Calculated properties

| formula | symmetry | functional | remark | result |
|---|---|---|---|---|
| CuSc2O | R3m, rhombohedral | SevenNet-l3i5 (machine-learned potential) | doubtful: it relaxed to a cell whose proportions differ from the given one's by over 8% | shear modulus (VRH average) 49.76 GPa; modulus of elasticity (Hill average) 136.6 GPa; c11 244.5 GPa; c12 153.6 GPa; c13 147.6 GPa; c33 225.1 GPa |
| Y2AgSn | Amm2, orthorhombic | MACE-MPA-0 (machine-learned potential) | - | shear modulus (VRH average) 22.51 GPa; modulus of elasticity (Hill average) 59.27 GPa; Poisson's ratio from the Hill-averaged bulk and shear moduli 0.316; polycrystalline longitudinal sound velocity 3.662 km s⁻¹; polycrystalline transverse sound velocity 1.897 km s⁻¹; Debye temperature from elastic constants 211.2 K |
| ScZrLiZn | P4mm, tetragonal | MACE-MPA-0 (machine-learned potential) | doubtful: it relaxed to a cell whose proportions differ from the given one's by over 8% | shear modulus (VRH average) 31.63 GPa; modulus of elasticity (Hill average) 80.25 GPa; c11 74.97 GPa; c12 46.95 GPa; c13 46.89 GPa; c33 90.85 GPa |
| WNb2Al9 | Fmmm, orthorhombic | PET-MAD-S 1.6 (machine-learned potential) | - | shear modulus (VRH average) 99.17 GPa; modulus of elasticity (Hill average) 238.6 GPa; Poisson's ratio from the Hill-averaged bulk and shear moduli 0.203; polycrystalline longitudinal sound velocity 6.960 km s⁻¹; polycrystalline transverse sound velocity 4.249 km s⁻¹; Debye temperature from elastic constants 561.1 K |
| SrCa3Hg8 | Cm | PET-OMAD-S (machine-learned potential) | - | shear modulus (VRH average) 17.11 GPa; modulus of elasticity (Hill average) 45.26 GPa; highest Γ-point phonon frequency of the simulation cell 186.2 cm^-1; energy relative to the composition-weighted average of CaHg2 and SrHg2 in their Imma forms 4.692 meV atom⁻¹; Poisson's ratio from the Hill-averaged bulk and shear moduli 0.323; polycrystalline longitudinal sound velocity 2.555 km s⁻¹ |
| Cr3Co6InGa2 | Immm, orthorhombic | SevenNet-0 (machine-learned potential) | - | shear modulus (VRH average) 28.98 GPa; modulus of elasticity (Hill average) 82.61 GPa; highest Γ-point phonon frequency of the simulation cell 212.5 cm^-1; energy relative to the composition-weighted average of CrCo2In and CrCo2Ga in their Fm-3m forms -4.937 meV atom⁻¹; Poisson's ratio from the Hill-averaged bulk and shear moduli 0.425; polycrystalline longitudinal sound velocity 5.086 km s⁻¹ |
| CaPd2AsP3 | Imm2 | GGA-PBEsol | - | shear modulus (VRH average) 20.44 GPa; modulus of elasticity (Hill average) 57.37 GPa; highest Γ-point phonon frequency of the simulation cell 508.5 cm^-1; Poisson's ratio from the Hill-averaged bulk and shear moduli 0.403; polycrystalline longitudinal sound velocity 4.959 km s⁻¹; polycrystalline transverse sound velocity 1.997 km s⁻¹ |
| Ag2PbCl4 | C2/m | GFN1-xTB (tight binding) | - | shear modulus (VRH average) 7.72 GPa; modulus of elasticity (Hill average) 21.08 GPa; Poisson's ratio from the Hill-averaged bulk and shear moduli 0.365; polycrystalline longitudinal sound velocity 2.659 km s⁻¹; polycrystalline transverse sound velocity 1.226 km s⁻¹ |
| NaPbTlBr6 | P312, trigonal | SevenNet-l3i5+D3(BJ) (machine-learned potential) | - | shear modulus (VRH average) 6.24 GPa; modulus of elasticity (Hill average) 17.04 GPa; c11 31.45 GPa; c12 19.67 GPa; c13 15.91 GPa; c33 26.57 GPa |
| Cd4SSe2Te | P-4m2, tetragonal | Stillinger-Weber (force field) | - | shear modulus (VRH average) 28.47 GPa; modulus of elasticity (Hill average) 72.04 GPa; c11 87.63 GPa; c12 26.94 GPa; c13 36.84 GPa; c33 84.26 GPa |
| CdZn4S5 | R3m, rhombohedral | Stillinger-Weber (force field) | - | shear modulus (VRH average) 29.32 GPa; modulus of elasticity (Hill average) 78.33 GPa; c11 121.7 GPa; c12 56.47 GPa; c13 58.33 GPa; c33 126.7 GPa |
| TlAsTe2 | R3m, rhombohedral | PET-OMAD-S (machine-learned potential) | - | shear modulus (VRH average) 15.26 GPa; modulus of elasticity (Hill average) 40.18 GPa; c11 50.92 GPa; c12 27.42 GPa; c13 29.13 GPa; c33 56.22 GPa |
| Cs2ThCl4I2 | C2/m | GGA-PBEsol | - | shear modulus (VRH average) 3.86 GPa; modulus of elasticity (Hill average) 10.25 GPa; highest Γ-point phonon frequency of the simulation cell 283.3 cm^-1; Poisson's ratio from the Hill-averaged bulk and shear moduli 0.329; polycrystalline longitudinal sound velocity 1.870 km s⁻¹; polycrystalline transverse sound velocity 0.945 km s⁻¹ |
| MoV2 | Fd-3m | PET-OMAD-S (machine-learned potential) | - | shear modulus (VRH average) 67.23 GPa; modulus of elasticity (Hill average) 182.5 GPa; c11 311.4 GPa; c12 163.4 GPa; c44 63.05 GPa; Poisson's ratio from the Hill-averaged bulk and shear moduli 0.357 |
| Zn2SnSiSb3P | P1, triclinic | PET-MAD-S 1.6 (machine-learned potential) | - | shear modulus (VRH average) 30.85 GPa; modulus of elasticity (Hill average) 77.65 GPa; highest Γ-point phonon frequency of the simulation cell 399.7 cm^-1; energy relative to the composition-weighted average of Zn2SnSiP4 and Zn2SnSiSb4 in their I-4 forms 29.91 meV atom⁻¹; Poisson's ratio from the Hill-averaged bulk and shear moduli 0.259; polycrystalline longitudinal sound velocity 4.274 km s⁻¹ |
| Rb2TiBrCl5 | I4mm, tetragonal | GGA-PBEsol | - | shear modulus (VRH average) 6.91 GPa; modulus of elasticity (Hill average) 17.62 GPa; highest Γ-point phonon frequency of the simulation cell 330.8 cm^-1; energy relative to the composition-weighted average of Rb2TiBr6 and Rb2TiCl6 in their Fm-3m forms 2.042 meV atom⁻¹; Poisson's ratio from the Hill-averaged bulk and shear moduli 0.275; polycrystalline longitudinal sound velocity 2.655 km s⁻¹ |
| Zr3C2P | P63/mmc, hexagonal | PET-MAD-S 1.6 (machine-learned potential) | - | shear modulus (VRH average) 127.5 GPa; modulus of elasticity (Hill average) 307.4 GPa; c11 319.0 GPa; c12 87.64 GPa; c13 104.2 GPa; c33 337.8 GPa |
| NaLaScNbO6 | R3 | MACE-MPA-0 (machine-learned potential) | - | shear modulus (VRH average) 42.41 GPa; modulus of elasticity (Hill average) 109.3 GPa; c11 184.5 GPa; c12 86.07 GPa; c13 40.03 GPa; c33 114.8 GPa |
| Sc9Ni2Pd | Immm, orthorhombic | PET-OMat-S (machine-learned potential) | - | shear modulus (VRH average) 32.34 GPa; modulus of elasticity (Hill average) 82.80 GPa; highest Γ-point phonon frequency of the simulation cell 242.6 cm^-1; energy relative to the composition-weighted average of Sc3Ni and Sc3Pd in their Immm forms 5.621 meV atom⁻¹; Poisson's ratio from the Hill-averaged bulk and shear moduli 0.280; polycrystalline longitudinal sound velocity 4.994 km s⁻¹ |
| Ti2TaSb | P4/mmm, tetragonal | MACE-MPA-0 (machine-learned potential) | - | shear modulus (VRH average) 48.93 GPa; modulus of elasticity (Hill average) 130.9 GPa; c11 165.3 GPa; c12 130.8 GPa; c13 94.31 GPa; c33 241.3 GPa |
| Sn2Pb3Si3 | Cmm2, orthorhombic | PET-MAD-S 1.6 (machine-learned potential) | - | shear modulus (VRH average) 19.66 GPa; modulus of elasticity (Hill average) 51.81 GPa; Poisson's ratio from the Hill-averaged bulk and shear moduli 0.318; polycrystalline longitudinal sound velocity 3.417 km s⁻¹; polycrystalline transverse sound velocity 1.766 km s⁻¹; Debye temperature from elastic constants 187.2 K |
| Hf2Mo2CN2 | Imm2, orthorhombic | PET-OMat-S (machine-learned potential) | - | shear modulus (VRH average) 128.9 GPa; modulus of elasticity (Hill average) 328.5 GPa; Poisson's ratio from the Hill-averaged bulk and shear moduli 0.274; polycrystalline longitudinal sound velocity 6.042 km s⁻¹; polycrystalline transverse sound velocity 3.373 km s⁻¹; Debye temperature from elastic constants 484.0 K |
| Cs2K2BeAs2 | R-3m, rhombohedral | PET-MAD-S 1.6 (machine-learned potential) | - | shear modulus (VRH average) 5.30 GPa; modulus of elasticity (Hill average) 14.30 GPa; c11 27.78 GPa; c12 10.73 GPa; c13 8.67 GPa; c33 30.96 GPa |
| Ti5Pt3 | P-4m2 | EAM (force field) | - | shear modulus (VRH average) 33.16 GPa; modulus of elasticity (Hill average) 92.77 GPa; c11 258.6 GPa; c12 90.71 GPa; c13 101.5 GPa; c33 273.4 GPa |